Computed values

When an O atom (bonded to 3 Ga; 3.32 Å from the defect) at an O vacancy holding one H (charge -1; as H on metal; the missing O was bonded to 3 Ga; nearest metals Ga at 1.5 Å, Ga at 2.0 Å, Zn at 2.7 Å, Ga at 2.8 Å and Zn at 3.4 Å) in amorphous Ga-Zn-O with Ga:Zn = 2:1 is calculated with LAK on r²SCAN geometries (remark: such values missed their lab check; a learned potential made the glass; metals trap two of the electrons), the C_Q(¹⁷O) is 3.41 MHz.
When an O atom (bonded to 1 Ga and 2 Zn; to 1 Ga and 3 Zn without the defect; 2.82 Å from the defect) at an O vacancy holding two H (charge 0; as two H on metals; the missing O was bonded to 1 Ga and 3 Zn; nearest metals Ga at 1.8 Å, Zn at 2.0 Å, Zn at 2.7 Å, Zn at 2.8 Å and Zn at 3.1 Å) in amorphous Ga-Zn-O with Ga:Zn = 1:5 is calculated with LAK on r²SCAN geometries (remark: such values missed their lab check; a learned potential made the glass), the C_Q(¹⁷O) is 2.01 MHz.
When an O atom (bonded to 1 In and 2 Ga; 2.98 Å from the defect) at interstitial H (charge -1; as a hydroxyl; nearest metals Ga at 2.2 Å, Ga at 2.3 Å, In at 2.7 Å, Ga at 3.3 Å and Ga at 3.6 Å) in amorphous In-Ga-O with In:Ga = 1:5 is calculated with HSE06 on r²SCAN geometries (remark: such values missed their lab check; a learned potential made the glass; the structure isn't a minimum in HSE06; it may ionize in a larger cell; metals trap two of the electrons, and in HSE06 such forms are almost never as stable as charge +1), the C_Q(¹⁷O) is 5.33 MHz.
We ran LAK on r²SCAN geometries on an O atom (bonded to 3 In; 3.53 Å from the defect) at an O vacancy with one H 2.7 Å away (charge -1; as H on metal; the missing O was bonded to 3 In; the metals nearest to the vacant site are Ga at 1.6 Å, In at 2.1 Å, In at 2.1 Å, In at 2.2 Å and In at 3.9 Å) in amorphous In-Ga-Zn oxide (In:Ga:Zn = 10:1:1) (remark: such values missed their lab check; a learned potential made the glass; it may ionize in a larger cell; metals trap two of the electrons, and in HSE06 such forms are almost never as stable as charge +1) and found that its C_Q(¹⁷O) is -4.14 MHz.
When an O atom (neighbours Ga at 1.89 Å (which has 4 O), Zn at 2.00 Å (4 O), Zn at 2.04 Å (3 O), Zn at 2.11 Å (5 O); 2.8 Å from the defect) at an O vacancy (charge +2; the missing O was bonded to 1 Ga and 3 Zn; nearest metals Zn at 2.1 Å, Zn at 2.3 Å, Zn at 2.5 Å, Ga at 3.1 Å and Zn at 3.3 Å) in amorphous Ga-Zn oxide (Ga:Zn = 1:2) is calculated with r2SCAN (remark: such values missed their lab check; a learned potential made the glass; includes a lasting rearrangement of the glass), the C_Q(¹⁷O) is -4.29 MHz and the EFG asymmetry parameter η is 0.46.
When an O atom (bonded to 3 In at 2.16 to 2.18 Å) in amorphous In-Zn oxide (In:Zn = 5:1) (defect-free, quenched sample 5) is calculated with LAK on r²SCAN geometries (remark: such values missed their lab check; a learned potential made the glass), the C_Q(¹⁷O) is 4.97 MHz.
When an O atom (bonded to 1 In and 2 Ga; 2.98 Å from the defect) at interstitial H (charge -1; as H on metal; nearest metals Ga at 1.8 Å, In at 1.9 Å, Ga at 2.2 Å, Ga at 3.2 Å and Ga at 3.3 Å) in non-crystalline In–Ga–Zn oxide with [In]:[Ga]:[Zn] = 1:4:1 is calculated with r2SCAN (remark: such values missed their lab check; a learned potential made the glass; usually not the lowest form at this charge; includes a lasting rearrangement of the glass), the C_Q(¹⁷O) is -5.90 MHz and the EFG asymmetry parameter η is 0.75.
When an O atom (bonded to 2 In and 1 Ga; 3.72 Å from the defect) at interstitial H (charge +1; as a hydroxyl; nearest metals Ga at 2.3 Å, In at 2.4 Å, In at 2.6 Å, Ga at 2.7 Å and In at 2.9 Å) in amorphous In-Ga-O with In:Ga = 1:2 is calculated with r2SCAN (remark: such values missed their lab check; a learned potential made the glass), the C_Q(¹⁷O) is 3.85 MHz and the EFG asymmetry parameter η is 0.40.